DFT results

Q: What does r²SCAN+rVV10 give for AlGeSe [#166]?
A: The ρ is 4.08 g/cm^3, the energy relative to the most stable decomposition products is 12 meV/atom and the E_coh is 4.08 eV/atom.